Simulation summary

Crystal  Space group  Case  Method  Result
La$_2$NbO$_5$  No. 8  -  DFT (r2SCAN)  magnetic moment per atom 0.0 μB per atom
AuHf$_2$V  No. 166  -  DFT (r2SCAN)  atomic volume 19 Å3/atom
AlInMn$_8$Mo$_2$Nb$_2$Sn$_2$  No. 123  -  r2SCAN+rVV10  atomic volume 16 Å3/atom
Mn2Fe3  Cmme  -  DFT (r2SCAN)  calculated band gap 0.0 eV
Ga$_2$LiRbTe$_4$  No. 144  -  hybrid DFT (HSE06)  calculated band gap 2.2 eV
NiS$_6$Sb$_2$Sn  No. 58  -  r2SCAN+rVV10  calculated band gap 0.1 eV
Al$_2$Cr$_2$Cu$_5$FeO$_{10}$  No. 12  transition: Curie  HSE06 fit to orders  Curie-Weiss temperature from HSE06 energy mapping -46 K
AuPdPt$_2$  No. 166  -  DFT (r2SCAN)  formation energy 0.0 eV per atom
K4NbB3N6  Im-3m  -  DFT (r2SCAN)  modulus of rigidity 61 GPa; elastic modulus (E) 154 GPa
BeMgN$_4$W$_2$  No. 160  -  hybrid DFT (HSE06)  calculated band gap 0.3 eV
NiO$_5$Sr$_3$  No. 139  -  r2SCAN+U  calculated E$_g$^dir 0.47 eV
O$_2$RbTl  No. 122  -  DFT (r2SCAN)  atomic volume 20 Å3/atom
Se$_5$Zr$_3$  No. 9  -  r2SCAN+rVV10  atomic volume 24 Å3/atom
Al$_3$C$_3$Sc  No. 62  -  HSE06 under pressure (with r2SCAN's cells and pressures)  HSE06 volume deformation potential of the minimum direct band gap 0.75 eV
La$_2$O$_6$PdSi  No. 2  -  DFT (r2SCAN)  calculated E$_g$^dir 2.29 eV
N$_2$O$_{14}$Se$_3$Zr$_{10}$  No. 119  -  hybrid DFT (HSE06)  calculated band gap 0.4 eV
CoCu$_9$O$_5$  No. 13  -  r2SCAN+rVV10  modulus of rigidity 7 GPa; elastic modulus (E) 19 GPa
GaSi$_3$  No. 12  -  DFT (r2SCAN)  magnetic moment per atom 0.0 μB per atom
AlNS$_2$Ti  No. 187  -  r2SCAN+rVV10  density ρ 3.27 g/cm3; E$_{hull}$ (compound itself excluded from the hull) 342 meV atom⁻¹; energy of cohesion 5.16 eV per atom; total density of states (TDOS) at E$_F$ 0.55 per eV per atom
PRe  No. 187  -  r2SCAN+rVV10  atomic volume 14 Å3/atom
B$_2$Fe$_5$W  No. 140  -  DFT (r2SCAN)  maximum on-site magnetic moment 2.47 Bohr magnetons; μ$_{0M}$ 0.00 T; modulus of the electron spin polarization P(E$_F$) 0.00 %; lowest energy among non-FM spin configurations, referenced to FM -46 meV per magnetic atom
Fe$_2$GeO$_5$  No. 55  -  r2SCAN+U  calculated E$_g$^dir 2.71 eV
Nb2V5MnSiB4  Imm2  -  DFT (r2SCAN)  formation energy -0.6 eV per atom
Nb4V3Mn11  P4/mmm  (110) surface  DFT (r2SCAN)  surface energy per unit area 2.0 J/m^2